Computed values

At the BLYP level, the (110) surface of Y5Ir4Ni (space group P4/mmm) (7.1 Å film) shows a calculated E$_{g}$ of 0.00 eV.
At the DFT (LDA) level, CaAu5Ga2 (space group Immm) (remark: doubtful: it includes the strain energy of another functional's geometry) shows a ΔE$_{f}$ of -0.37 eV/atom.
According to DFT-PBEsol, a neutral missing manganese atom in tetragonal MnCs$_{3}$H$_{5}$ (space group I4/mcm) (36-atom host supercell) has a total magnetic moment per cell of 13.02 μ_B and a largest atomic spin magnetic moment of 3.410 μ_B.
At the HSEsol level, the tetragonal AlZn$_{2}$Mg$_{2}$(1 0 0) surface (space group P4/mbm) (slab thickness = 9.9 Å) shows a calculated E$_{g}$ of 0.00 eV.
At the DFT (LDA) level, trigonal GaSrSiH (space group P3m1) (remark: doubtful: it includes the strain energy of another functional's geometry) shows a ΔE$_{f}$ of -0.52 eV/atom.
According to r2SCAN+rVV10, triclinic Pt$_{2}$TiTa$_{2}$Se$_{10}$ (space group P1) has a DOS within ~0.4 eV of E$_{F}$ of 0.315 states/eV per atom.
According to DFT-r2SCAN, a sulfur atom occupying an oxygen lattice site (next to 2 Cu) in orthorhombic Ca$_{2}$CuO$_{3}$ (dicalcium cuprate) (space group Immm) (1 out of 15) has a DOS within ~0.4 eV of E$_{F}$ of 0.129 states/eV per atom.
At the DFT-PBEsol level, a neutral P monovacancy (8-fold site) in monoclinic Rb$_{3}$KCu$_{2}$P$_{2}$ (space group Pm) (32-atom cell) shows a calculated maximum bandgap in the neighbourhood of the Fermi energy of 0.888 eV and a calculated energy gap between occupied and unoccupied states of 0.000 eV.
At the HISS level, a neutral missing gallium atom (site 1 of 3) in tetragonal Ga$_{4}$Zn$_{3}$Sr$_{2}$Si (space group P$\bar{4}$m2) (30-atom host supercell) shows a DOS within ~0.4 eV of E$_{F}$ of 0.262 states/eV per atom.
At the DFT-PBEsol level, monoclinic ZnCd$_{2}$Mg$_{2}$S$_{5}$ (space group Cm) (remark: without LO-TO splitting) shows a highest-frequency Γ mode without LO–TO splitting of 362 cm⁻¹.
According to DFT-HSE06, a neutral missing titanium atom (site 1 of 3) in monoclinic Ti$_{3}$GeO$_{8}$ (space group P2) (24-atom host supercell) has an average nearest-neighbor outward relaxation at the defect site of 0.147 angstrom and a displacement d$_{max}$ of the most displaced host atom of 0.338 angstrom.
According to DFT-r2SCAN, neutral antisite iron on the nickel sublattice (next to 8 Fe and 4 Ni) in orthorhombic Ni$_{3}$Fe$_{5}$ (space group Cmmm) (32-atom host supercell) (remark: doubtful: it relaxed to a cell whose proportions differ from the given one's by over 8%) has a DOS within ~0.4 eV of E$_{F}$ of 0.707 states/eV per atom, an electron spin polarization in an energy window around E$_{F}$ of -61.49 %, a total magnetic moment per cell of 66.63 μ_B and a largest atomic spin magnetic moment of 2.963 μ_B.